At the r2SCAN+rVV10 level, a suspended 6-cation-layer-thick TiO2 membrane cut parallel to the (101) plane of anatase (I41/amd) (2×1 cell, bare, 2 In on Ti sites and 1 O vacancy per 39 Å² cell, dopants in the outermost cation layer) (remark: not checked against measurements) shows a mean effective co-ordination number of indium of 4.9, a mean In bond distance of 2.109 Å, an average Bader charge on the indium atoms of 1.94 e, a closest In···In contact distance of 3.06 Å, a shortest In–V_O distance of 1.01 Å and a mean Δ(bond vector) far from dopants of 0.01 Å.